Simulation summary

## spinel Sn3N4 in Fd-3m, (100) surface
band alignment (HSE06, as a correction to r²SCAN+rVV10) results
remark: about 0.6 eV less on a face of like energy
limiting barrier from silicon by HSE06: -0.15 eV
barrier for electrons from silicon by HSE06 at the most stable face: -0.15 eV

## tetragonal NaTaO3 in P4/mbm, (100) surface
band alignment (HSE06, as a correction to r²SCAN+rVV10) results
remark: about 0.3 eV more on a face of like energy; a learned potential puts a cut that couldn't be used 0.14 J/m² lower
limiting barrier from silicon by HSE06: 0.43 eV
barrier for electrons from silicon by HSE06 at the most stable face: 0.43 eV